Calculated properties

[SevenNet-0+D3(BJ) (machine-learned potential)] As4SeS3Cl4 (Cm, monoclinic) (remark: doubtful: it relaxed to a cell whose proportions differ from the given one's by over 8%): ω_max(Γ) of the simulation cell = 326.9 cm⁻¹, mixing enthalpy with respect to P21/m AsSCl and P21/m AsSeCl = -6.632 meV atom⁻¹
[PBEsol] AlB2N3 (P3m1, trigonal), -1% biaxial strain in the (11-20) plane: lowest optical phonon frequency at Γ (imaginary shown as negative) = 231.8 cm⁻¹, average lattice thermal conductivity at 300 K = 128.6 W/(m·K), κ_lat ⊥ c at 300 K = 148.2 W/(m·K), phonon thermal conductivity along the c-axis at 300 K = 89.19 W/(m·K), directionally averaged lattice thermal conductivity at 300 K without isotope scattering = 138.2 W/(m·K)